Simulation summary

[r²SCAN, quasi-harmonic to first order] BaCaLa2O2F6 (Pmma): mean linear thermal expansion coefficient at 300 K from r2SCAN = 17.2 ppm/°C, average linear thermal expansion coefficient from 300 to 1000 K calculated with r2SCAN = 18.4 ppm/°C, average Grüneisen parameter at 300 K (r2SCAN) = 2.02, thermal pressure coefficient αK_T at 300 K calculated with r²SCAN = 4.56 MPa/K
[r²SCAN+rVV10] MgGa2SiP4 (I-42m), temperature: 300: lattice thermal conductivity along [001] at 300 K obtained by solving the BTE with r2SCAN force constants = 27.20 W/(m·K)
[r²SCAN] Ba2Ni2Cu (P-3m1): V/N = 28.4 A^3/atom
[r²SCAN+rVV10] monoclinic NaCa2Y2AsS4 (C2/m): ΔE_f = -2.17 eV atom⁻¹